DFT results

PET-MAD-S 1.6 (machine-learned potential) predicts that a (010) slab of Ga6 Ti1 W1 [C2/m] (5.7 Å thin film) has a specific surface energy of 1.55 J/m^2.
r2SCANh predicts that indium incorporated on the germanium sublattice (4-fold site) in spinel Ge3N4 (16.7% In substitution) has a calculated largest gap near EF of 2.036 eV, a calculated E_LUMO − E_HOMO of 0.000 eV, a total magnetization of the cell of 1 μ_B and a largest local magnetic moment (spin contribution) of 0.156 μ_B.
AM05 gives F4 Na1 Rb3 [Pm-3m] an E_form of -2.79 eV atom⁻¹.
DFT-PBEsol gives a (11-20) slab of Al1 Ga1 Sb2 [R3m] (6.5 Å thin film) an average nearest-neighbor distance of 2.655 Å, a film thickness measured between the outermost atomic centers of 4.891 Å and a separation of the closest pair of atoms of 2.637 Å.
HSE06@PBE predicts that P2O5 [Fdd2] has a calculated largest gap near EF of 7.602 eV and a calculated E_LUMO − E_HOMO of 7.602 eV. As measured, P2O5 (amorphous) has an optical gap of 8.6 eV (UV absorption edge).
DFT-PBEsol predicts that chlorine incorporated on the selenium sublattice (site 1 of 4) in a sheet of Hf3 Se8 Ti1 (on 1 of 24 sublattice sites) has an E_vac − EF of 5.11 eV.
DFT-r2SCAN gives a (110) slab of C2 Hf3 N1 [I4/mmm] (6.9 Å thin film) an E_vac − EF of 3.08 eV.
DFT-PBEsol predicts that the (001) surface of SrCaSi [Pnma] (4.5 Å film) has a specific surface energy of 0.54 J/m^2.
PW91 gives a (110) slab of Ge1 Mo1 Si3 W1 [P4mm] (6.8 Å thin film) an E_vac − EF of 4.20 eV.
rSCAN gives a neutral missing barium atom in As2 Ba1 Pd2 [P2/m] (30-atom supercell) a density of states within about 0.4 eV of the Fermi energy of 0.453 states/eV per atom.
DFT-PBE predicts that a (010) slab of Al6 Co1 Ir5 [Cmmm] (6.4 Å thin film) has an E_vac − EF of 4.95 eV.
DFT-PBEsol predicts that a neutral missing germanium atom in Ge3 N8 Sn3 [R3] (28-atom supercell) has a calculated E_LUMO − E_HOMO of 0.018 eV.
DFT-PBEsol predicts that a (110) slab of B1 LiF (9.9 Å thin film) has an average nearest-neighbor distance of 1.936 Å, a film thickness measured between the outermost atomic centers of 8.425 Å and a separation of the closest pair of atoms of 1.875 Å.
HSE06@PBE predicts that a (110) slab of B1 O4 Sb1 [I41/amd] (6.7 Å thin film) has a calculated band gap of 3.29 eV.
DFT-PBE predicts that Ge4 Mo3 Si4 Ta1 [I4mm] has a calculated band gap of 0.00 eV.
DFT (LDA) predicts that the (11-20) surface of WC-type MoN [P-6m2] (7.1 Å film) has a calculated band gap of 0.00 eV. In experiments on bulk MoN (phase not stated), the band gap is 0 eV (a metal, no gap).
PET-OMAD-S (machine-learned potential) predicts that Hf1 N3 Ti2 [I4/mmm] has a bulk elastic modulus of 249 GPa.
vdW-DF-C09 predicts that In1 Pb1 Pt5 [P4/mmm] has a density of states within about 0.4 eV of the Fermi energy of 0.496 states/eV per atom.
DFT-PBEsol gives a (100) slab of Cu2 La1 Si2 [I4/mmm] (4.1 Å thin film) an E_vac − EF of 3.80 eV.
rev-vdW-DF2 predicts that a 2D slab of Cl2 Mg1 [Pmma] (number of layers: 1) has an average electron effective mass of 0.40 m_e.
PET-MAD-S 1.6 (machine-learned potential) predicts that a (10-10) slab of wurtzite SiGe (slab thickness 13.5 Å, H-passivated) has an excess energy per unit surface area vs. the bulk and free H2 molecules of 0.279 J/m^2.
DFT-PBEsol gives Al3 In1 [Pm-3m] a bulk elastic modulus of 67 GPa.
PET-OMat-S (machine-learned potential) predicts that Ag1 Al1 Co1 [I4mm] has an E_form of -0.09 eV atom⁻¹.
DFT-PBEsol gives Al1 Au2 Sn1 [P-6m2] a lattice parameter along the a axis of 4.100 Å, a lattice constant c of 5.569 Å, a ρ_calc of 11.05 g/cc, an average nearest-neighbor distance of 2.706 Å and a separation of the closest pair of atoms of 2.666 Å.
PBEsol+D3(BJ) predicts that In2SeS [Cm] has a calculated minimum direct energy gap of 1.432 eV.
DFT-PBEsol predicts that a (110) slab of Br1 Ca1 P1 Sr1 [P4/mmm] (6.1 Å thin film) has a specific surface energy of 0.33 J/m^2.
DFT-PBE predicts that a neutral Ge vacancy (site 6 of 15) in Ge15Si [P3m1] (48-atom cell) (remark: doubtful) has a total magnetization of the cell of 0.480 μ_B and a largest local magnetic moment (spin contribution) of 0.028 μ_B.
PBE+D3(BJ) predicts that a neutral missing selenium atom (next to 3 Bi) in Bi1 Sb1 Se3 [R3m] (35-site supercell, all Δμ = 0 relative to the elemental phases) (remark: doubtful) has an energy of formation of 1.50 eV.
DFT (LDA) gives a (010) slab of Sb2 Te3 [Immm] (9.4 Å thin film) (remark: doubtful) a density of states within about 0.2 eV of the Fermi energy of 0.462 states/eV per atom.
MACE-MPA-0 (machine-learned potential) predicts that a neutral missing hafnium atom in a sheet of Hf1 S2 (sulfur-rich, 36 atoms/cell) has an energy of formation of 3.56 eV.
DFT-PBEsol predicts that a neutral missing antimony atom (site 3 of 5) in Al4 In1 Sb5 [P1] (30-atom supercell) (remark: doubtful: the moment doesn't fit the electron count, so bands are partly filled on this k-mesh) has a calculated E_LUMO − E_HOMO of 0.000 eV.
PBE+D3(BJ) gives a neutral selenium self-interstitial in Se3 Zr1 [P21/m] (32-atom supercell) a density of states within about 0.4 eV of the Fermi energy of 0.168 states/eV per atom.